{"formula": "Sr2Pt", "sg": "Pnnm", "xc": "r²SCAN", "G-modulus [GPa]": 14.7, "Young's modulus [GPa]": 37.5, "Poisson ratio": 0.28, "density [g/cc]": 5.44, "bulk modulus [GPa]": 27.9, "universal anisotropy index A^U": 0.37}